First-principles data

Task: estimate the HSE06 hybrid DFT result for trigonal Cd1 F6 Pb1 in P-31c, no. 163.
Answer: theoretical E_gap 4.30 eV

Q: What does r²SCAN+rVV10 give for monoclinic C₁₄H₁₈O₇ in P2₁, no. 4?
A: The theoretical E_gap is 4.66 eV.